Simulation summary

r²SCAN+U gives Ni7Sr9O21 [P1] a formation energy of -2.1 eV per atom.
r²SCAN predicts that Na2Sr3ZrO6 [C2/m] has a formation energy of -2.8 eV per atom.
r²SCAN+U predicts that Np3CdTl2O12 [C2/m] has a formation energy of -2.2 eV per atom.
r²SCAN gives Nb2BaO6 [P4/m] a formation energy of -3.1 eV per atom.
r²SCAN+rVV10 gives C3H3NO2S2 [P2_1/c] a formation energy of 0.0 eV per atom.
r²SCAN predicts that AlRh2Ca2 [Immm] has a formation energy of -0.7 eV per atom.
r²SCAN predicts that FeY3B7 [Cmcm] has a formation energy of -0.6 eV per atom.
r²SCAN+rVV10 gives PdSrTe [P6_3/mmc] a formation energy of -1.3 eV per atom.